Calculated properties

Formula & Case & Theory & Remark & Result \\
\hline
a 2-atom Ti cluster on β-Si3N4(10-10) with 4.5 NH2 and 4.5 NH per nm² & lowest form found, unreacted with the surface & rev-vdW-DF2 & the same calculation in r2SCAN+rVV10 missed its lab check; may include a change of the surface itself; rests on an intact structure that is metastable against reacting with the surface; the flat form isn't level & energy gain per atom on clustering of isolated adatoms (positive if clustering is favorable) 0.86 eV; detachment energy of one atom to an isolated adatom 1.73 eV \\
adsorbed rhenium cluster of 5 atoms on clean distorted cubic TaN(100) & lowest-lying isomer found, unreacted with the support & r²SCAN+rVV10 & this method missed its lab check; rests on an intact structure that is metastable against reacting with the surface; the program warned about an electronic state; the slab's magnetism may be an artefact; a soft, vacancy-free slab, unlike the real crystal & energy gain per atom on clustering of isolated adatoms (positive if clustering is favorable) 1.67 eV; detachment energy of one atom to an isolated adatom 2.92 eV; E_form per atom (vs. bulk metal) 2.04 eV; average binding energy per atom of the supported cluster, free-atom reference (positive = bound) 5.92 eV; fragmentation energy, N → 3 + 2 atoms, both fragments adsorbed 3.71 eV \\
a 2-atom Sn cluster on Si(111), with one CH3 on each top Si atom & lowest form found, unreacted with the surface & rev-vdW-DF2 & the same calculation in r2SCAN+rVV10 missed its lab check & energy gain per atom on clustering of isolated adatoms (positive if clustering is favorable) 1.09 eV; detachment energy of one atom to an isolated adatom 2.18 eV \\
adsorbed Au6 cluster on an α-cristobalite SiO₂(101) slab with areal densities of 2.4 nm⁻² for OSi(CH3)3 and 2.4 nm⁻² for OH & lowest-lying isomer found, unreacted with the support & PBEsol & the same calculation in r2SCAN+rVV10 missed its lab check; may include a change of the surface itself; an atom lies within the surface; includes the cost of raising sunken adatoms to the surface & energy gain per atom on clustering of isolated adatoms (positive if clustering is favorable) 1.92 eV; detachment energy of one atom to an isolated adatom 3.11 eV \\
Mg4/Ti(0001) & lowest-lying isomer found, unreacted with the support & RPBE & the same calculation in r2SCAN+rVV10 missed its lab check; a larger cell may hold a lower, longer shape; the slab's magnetism may be an artefact & energy gain per atom on clustering of isolated adatoms (positive if clustering is favorable) -0.01 eV; detachment energy of one atom to an isolated adatom -0.01 eV; E_form per atom (vs. bulk metal) -0.29 eV; average binding energy per atom of the supported cluster, free-atom reference (positive = bound) 1.62 eV; fragmentation energy, N → 2 + 2 atoms, both fragments adsorbed 0.05 eV \\
a 4-atom Al cluster on monolayer 1T-HfS2 & lowest form found, unreacted with the surface & PBEsol & the same calculation in r2SCAN+rVV10 missed its lab check & energy gain per atom on clustering of isolated adatoms (positive if clustering is favorable) 0.04 eV; detachment energy of one atom to an isolated adatom 0.25 eV; E_form per atom (vs. bulk metal) 0.92 eV; average binding energy per atom of the supported cluster, free-atom reference (positive = bound) 2.89 eV; fragmentation energy, N → 2 + 2 atoms, both fragments adsorbed 0.46 eV \\
a 2-atom Sn cluster on bare wurtzite ZnO(10-10) & lowest form found, unreacted with the surface & r²SCAN+rVV10 & this method missed its lab check; rests on an intact structure that is metastable against reacting with the surface & energy gain per atom on clustering of isolated adatoms (positive if clustering is favorable) 0.52 eV; detachment energy of one atom to an isolated adatom 1.05 eV \\
Sb_2 on bare Ge(100)-p(2×2) with tilted (buckled) dimers & lowest-lying isomer found, unreacted with the support & HSE06+D3(BJ)//r²SCAN+rVV10 & the same calculation in r2SCAN+rVV10 missed its lab check; may include a change of the surface itself; the intact adatom is only metastable & energy gain per atom on clustering of isolated adatoms (positive if clustering is favorable) 0.64 eV; detachment energy of one atom to an isolated adatom 1.28 eV \\
Nb3/Cu(100) & lowest-lying isomer found, unreacted with the support & PBEsol & the same calculation in r2SCAN+rVV10 missed its lab check & energy gain per atom on clustering of isolated adatoms (positive if clustering is favorable) 1.62 eV; detachment energy of one atom to an isolated adatom 2.12 eV; E_form per atom (vs. bulk metal) 1.69 eV \\
Zn_5 cluster on Ru(0001) fully covered with H occupying the fcc hollow sites & lowest-lying isomer found, unreacted with the support & r²SCAN+rVV10 & this method missed its lab check; a larger cell may hold a lower, longer shape & energy gain per atom on clustering of isolated adatoms (positive if clustering is favorable) 0.54 eV; detachment energy of one atom to an isolated adatom 0.69 eV; E_form per atom (vs. bulk metal) 0.44 eV; average binding energy per atom of the supported cluster, free-atom reference (positive = bound) 1.25 eV; fragmentation energy, N → 3 + 2 atoms, both fragments adsorbed 0.60 eV \\
supported Co_5 cluster on bare m-ZrO₂(1̄11) & lowest-lying isomer found, unreacted with the support & r²SCAN+rVV10 & this method missed its lab check; rests on an intact structure that is metastable against reacting with the surface & energy gain per atom on clustering of isolated adatoms (positive if clustering is favorable) 1.12 eV; detachment energy of one atom to an isolated adatom 1.56 eV \\
Zn6/Ir(111) & lowest-lying isomer found, unreacted with the support & PBEsol & the same calculation in r2SCAN+rVV10 missed its lab check & energy gain per atom on clustering of isolated adatoms (positive if clustering is favorable) 0.18 eV; detachment energy of one atom to an isolated adatom 0.36 eV; E_form per atom (vs. bulk metal) -0.54 eV; average binding energy per atom of the supported cluster, free-atom reference (positive = bound) 2.12 eV; fragmentation energy, N → 3 + 3 atoms, both fragments adsorbed 0.44 eV \\
Ag4 cluster adsorbed on clean RuAl(110) & lowest-lying isomer found, unreacted with the support & r²SCAN+rVV10 & this method missed its lab check; the program warned about an electronic state; the slab's magnetism may be an artefact & energy gain per atom on clustering of isolated adatoms (positive if clustering is favorable) 0.26 eV; detachment energy of one atom to an isolated adatom 0.45 eV; E_form per atom (vs. bulk metal) 0.13 eV; average binding energy per atom of the supported cluster, free-atom reference (positive = bound) 3.04 eV; fragmentation energy, N → 2 + 2 atoms, both fragments adsorbed 0.48 eV \\
Ag_2/1T-SnS₂ (monolayer) & lowest-lying isomer found, unreacted with the support & HSE06+D3(BJ)//r²SCAN+rVV10 & the same calculation in r2SCAN+rVV10 missed its lab check; the program warned about an electronic state & energy gain per atom on clustering of isolated adatoms (positive if clustering is favorable) -0.12 eV; detachment energy of one atom to an isolated adatom -0.25 eV; average binding energy per atom of the supported cluster, free-atom reference (positive = bound) 1.44 eV \\
Mg6 cluster adsorbed on clean RuO₂(110) & lowest-lying isomer found, unreacted with the support & r²SCAN+rVV10 & this method missed its lab check; a larger cell may hold a lower, longer shape; rests on an intact structure that is metastable against reacting with the surface; the slab's magnetism may be an artefact & energy gain per atom on clustering of isolated adatoms (positive if clustering is favorable) -0.29 eV; detachment energy of one atom to an isolated adatom -0.65 eV; E_form per atom (vs. bulk metal) -1.42 eV; average binding energy per atom of the supported cluster, free-atom reference (positive = bound) 3.24 eV; fragmentation energy, N → 4 + 2 atoms, both fragments adsorbed -1.38 eV; fragmentation energy, N → 3 + 3 atoms, both fragments adsorbed -1.09 eV \\
Au_6 cluster on monolayer MoTe₂ & lowest-lying isomer found, unreacted with the support & PBEsol & the same calculation in r2SCAN+rVV10 missed its lab check & energy gain per atom on clustering of isolated adatoms (positive if clustering is favorable) 1.12 eV; E_form per atom (vs. bulk metal) 1.13 eV; average binding energy per atom of the supported cluster, free-atom reference (positive = bound) 2.61 eV; fragmentation energy, N → 4 + 2 atoms, both fragments adsorbed 1.82 eV; fragmentation energy, N → 3 + 3 atoms, both fragments adsorbed 2.36 eV \\
Ta4/Pt(111) & lowest-lying isomer found, unreacted with the support & PBEsol & the same calculation in r2SCAN+rVV10 missed its lab check; rests on an intact structure that is metastable against reacting with the surface & energy gain per atom on clustering of isolated adatoms (positive if clustering is favorable) -0.38 eV; detachment energy of one atom to an isolated adatom -0.16 eV; E_form per atom (vs. bulk metal) 0.59 eV; average binding energy per atom of the supported cluster, free-atom reference (positive = bound) 8.34 eV; fragmentation energy, N → 2 + 2 atoms, both fragments adsorbed 0.19 eV \\
cluster of 6 W atoms on graphene & lowest-lying isomer found, unreacted with the support & PBEsol & the same calculation in r2SCAN+rVV10 missed its lab check & energy gain per atom on clustering of isolated adatoms (positive if clustering is favorable) 4.62 eV; detachment energy of one atom to an isolated adatom 6.33 eV; E_form per atom (vs. bulk metal) 3.49 eV; average binding energy per atom of the supported cluster, free-atom reference (positive = bound) 5.65 eV; fragmentation energy, N → 4 + 2 atoms, both fragments adsorbed 7.25 eV; fragmentation energy, N → 3 + 3 atoms, both fragments adsorbed 7.86 eV \\
Mg_3 on monolayer h-BN & lowest-lying isomer found, unreacted with the support & PBEsol & the same calculation in r2SCAN+rVV10 missed its lab check & energy gain per atom on clustering of isolated adatoms (positive if clustering is favorable) 0.23 eV; detachment energy of one atom to an isolated adatom 0.52 eV; E_form per atom (vs. bulk metal) 1.42 eV; average binding energy per atom of the supported cluster, free-atom reference (positive = bound) 0.30 eV \\